DFT results

crystal & symmetry & case & lab value & functional & remark & result \\
\hline
C18H12Cl2N2O4 & P-1 & - & - & r2SCAN+rVV10 & - & first-neighbor distance r(H–N) 1.06 Å; first-neighbor distance r(C–H) 1.08 Å; first-neighbor distance r(C–O) 1.24 Å; NN C–C separation 1.34 Å; first-neighbor distance r(C–N) 1.34 Å; first-neighbor distance r(C–Cl) 1.75 Å \\
Au4Ag2MgLa & R-3m, #166 & - & - & r2SCAN & - & bare conduction-electron plasma energy E_p 5.11 eV; lowest bare plasma energy over all polarisations 3.79 eV; negative of the ratio of the real to the imaginary part of the permittivity at 633 nm 0.73; α_s (opaque sample) 31 %; visible transmittance T_vis at a film thickness of 10 nm 28 %; width of the hyperbolic region 0.00 eV \\
MgSc4Sb5 & Immm, #71 & - & - & r2SCAN+rVV10 & - & mean atomic volume 25.4 Å^3/atom \\
B2 sodium hydride & - & - & NaH (Fm-3m): density = 1.363 g/cm³ (X-ray density) & r2SCAN & elastically unstable & density 1.58 g/cm^3 \\
Fe6Ti4O15 & P-1 & - & - & r2SCAN+U & - & m_h at 9° to [100] 8.8 mₑ; hole effective mass at 17° from the normal to the ac plane 19 mₑ \\
Ga2Ca2Si & C2/m, #12 & - & - & r2SCAN & metallic, and in good metals electrons carry most of the heat & K/G 1.30; P-wave velocity V_P 5.49 km/s; sound velocity v_T (shear mode) 3.38 km/s; mean sound speed 3.73 km/s; θ_Debye 389 K; minimum phonon thermal conductivity 0.84 W m⁻¹ K⁻¹ \\
Fe12SrB6 & R-3m, #166 & - & - & r2SCAN & - & Sr 4d contribution to N(E_F) in states per eV per Sr atom 0.33; Fe 3d contribution to N(E_F) in states per eV per Fe atom 0.59; B 2p contribution to N(E_F) in states per eV per B atom 0.23 \\
CrSbS2 & R-3m, #166 & - & - & HSE06 & - & computed E_gap 0.00 eV \\
AlMnCo2 & P4/mmm, #123 & - & - & r2SCAN & - & rigidity modulus 121 GPa; Young's modulus 302 GPa; Poisson's ratio 0.24; density 7.30 g/cm^3; modulus of hydrostatic compression 196 GPa; A^U 0.87 \\
Pt5CdP & P4/mmm & - & - & r2SCAN & - & first-neighbor distance r(Pt–P) 2.43 Å; first-neighbor distance r(Pt–Cd) 2.78 Å \\
Bi2TlMg2Rb & P4mm, #99 & - & - & r2SCAN+rVV10 & - & formation enthalpy -0.41 eV/atom \\
Np2BaRb2O7 & I4/mmm, #139 & 237Np Mössbauer spectrum & - & r2SCAN & - & Np isomer shift δ (vs. NpAl2) -35 mm/s \\